Computed values

When a (100) slab of Ni1 Si1 Ti1 [P4/nmm, #129] (t$_{film}$ = 3.6 Å) is calculated with DFT (LDA), the density of states within about 0.2 eV of the Fermi level is 1.250 states/eV per atom.